Simulation summary

ScAl3N4 [Cm, #8], (31-3) face by DFT (r2SCAN) => surface energy γ 1.9 J/m^2
Ca7Tl2AlO2 [Cmmm, #65], (110) face by r2SCAN+rVV10 => surface energy γ 1.0 J/m^2
AgZnGaTe3 [C2221, #20], (310) face by r2SCAN+rVV10 => surface energy γ 0.4 J/m^2
Sr2GeS4 [Ama2, #40], (001) face by DFT (r2SCAN) => surface energy γ 0.5 J/m^2
rutile germanium oxide [P42/mnm, #136], (100) face by r2SCAN+rVV10 => surface energy γ 1.5 J/m^2
La4Te3 [Cmmm, #65], (010) face by DFT (r2SCAN) => surface energy γ 0.5 J/m^2
Sb3O4F [P2/c], (100) surface, another cut by DFT (r2SCAN) (remark: may be polar) => surface energy γ 1.0 J/m^2
HoMg2Co9 [R-3m, #166], (02-21) face by DFT (r2SCAN) => surface energy γ 1.9 J/m^2
beta-NaFeO2-type lithium selenogallate, (010) face by DFT (r2SCAN) => surface energy γ 0.4 J/m^2
bismuth antimonate [P-1, #2], (001) face by DFT (r2SCAN) => surface energy γ 0.6 J/m^2
antiperovskite Mn3InN, (111) face by DFT (r2SCAN) => surface energy γ 1.2 J/m^2
Co21In2B6 [Fm-3m, #225], (100) face by DFT (r2SCAN) => surface energy γ 2.2 J/m^2
perovskite cadmium titanium oxide [Pnma, #62], (012) face by DFT (r2SCAN) => surface energy γ 1.1 J/m^2
Bi2FeGaO6 [P1, #1], (100) face by r2SCAN+U => surface energy γ 0.7 J/m^2
ScHf2Sn [Cmcm], (010) surface by DFT (r2SCAN) => surface energy γ 0.8 J/m^2
Ag2MgGeS4 [Pc], (101) surface by DFT (r2SCAN) => surface energy γ 0.5 J/m^2
TaNb12Al3 [Pmmm, #47], (100) face by DFT (r2SCAN) => surface energy γ 2.3 J/m^2
Hf4C2N [C2/m, #12], (201) face by DFT (r2SCAN) => surface energy γ 2.3 J/m^2
Sc5N4 [R-3m, #166], (0001) face by DFT (r2SCAN) => surface energy γ 1.7 J/m^2
Al2TeS2 [Cc], (110) surface by DFT (r2SCAN) (remark: may be polar) => surface energy γ 0.3 J/m^2
L21 MgNi2Sb, (331) face, non-spin-polarized by DFT (PBEsol) (remark: perhaps lowered by a distortion) => surface energy γ 1.0 J/m^2
ThCu2As2 [Pnma, #62], (011) face by DFT (r2SCAN) => surface energy γ 1.1 J/m^2
Th2Pd [I4/mcm, #140], (332) face by DFT (r2SCAN) => surface energy γ 1.3 J/m^2
Gd3Pt [Pnma, #62], (110) face by DFT (r2SCAN) => surface energy γ 1.0 J/m^2